PBE+rVV10L predicts that the (010) surface of ordered Hf$_{0.5}$Zr$_{0.5}$O$_2$ in Pc, no. 7 (15.1 Å thick film) has a theoretical energy gap of 3.5 eV.
GGA-PBE predicts that a slab cut parallel to the (110) plane of cesium chloride (~8 Å thick, outermost Cs replaced by Rb) has an E$_{vac}$ − E$_{CBM}$ of 1.3 eV.
RPBE predicts that the (010) surface of Zr$_2$CoP in P2$_1$/m, no. 11 (3.6 Å thick film) has a work function of 3.0 eV.
GGA-PBEsol gives a copper-for-manganese substitution (3-fold site) in Mn$_2$Mo$_3$O$_8$ in P6$_3$mc, no. 186 (1/4 substitution) (remark: not the ground state) a volumetric strain based on volume per atom of -0.947 %.
PET-MAD-S 1.6 (machine-learned potential) predicts that the (010) surface of Si$_2$GeN$_4$ in P2$_1$/m, no. 11 (7.4 Å thick film) has an E$_{surf}$ of 2.7 J/m^2.
WC predicts that the (11$\bar{2}$0) surface of ordered Mg$_{0.5}$Zn$_{0.5}$Te in P3m1, no. 156 (8.8 Å thick film) (remark: doubtful: it includes the strain energy of another functional's geometry) has an E$_{surf}$ of 0.3 J/m^2.
GGA-PBE gives BaCaMg$_2$Zn$_2$ in Amm2, no. 38 a density of electronic states g(E) within roughly 0.4 eV on either side of the Fermi level of 0.653 states/eV per atom.
GGA-PBE gives ordered In$_{0.25}$Ga$_{0.25}$Al$_{0.5}$ in Pm, no. 6 a density of electronic states g(E) within roughly 0.4 eV on either side of the Fermi level of 0.391 states/eV per atom.
GGA-PBEsol predicts that a neutral vacancy on the yttrium sublattice (site 1 of 2) in SmY in P$\bar{6}$m2, no. 187 (32-atom simulation cell, Sm-rich chemical potentials) has a formation energy E$_f$ of 1.8 eV.
LDA predicts that a tungsten-for-titanium substitution in delta-titanium hydride in Fm$\bar{3}$m, no. 225 (1/16 substitution) has a density of electronic states g(E) within roughly 0.4 eV on either side of the Fermi level of 0.457 states/eV per atom.
GGA-PBEsol predicts that ZrTi$_2$N$_3$ in C2/c, no. 15 has an average distance between Zr and its 6 nearest neighbours of 2.209 Å.
LDA predicts that Al$_3$InAs$_2$Sb$_2$ in Fmm2, no. 42 has a volume of 27 Å³ per atom.